hydroxylated ($\bar{1}$11) facet of m-HfO$_{2}$ bearing 2.3 terminal and 2.3 bridging OH groups plus 2.3 adsorbed H$_{2}$O per nm², surface Hf atom (bonded to 6 O, and to O of the adsorbate; 1.9 Å below the adsorbate-free surface's top heavy atom) beside intact adsorbed RuO4, surface concentration Γ = 0.76 nm⁻² by r2SCAN ΔSCF on r2SCAN+rVV10 geometries (remark: its lab check passed, but had no case like this; a bond of the surface opens; less sure for a transition metal in a compound) -> ΔBE(Hf 4f7/2) vs. the substrate peak 0.09 eV, Hf 4f7/2 initial-state shift vs. the substrate line 0.02 eV, final-state contribution to the Hf 4f7/2 core-level shift relative to the substrate peak 0.07 eV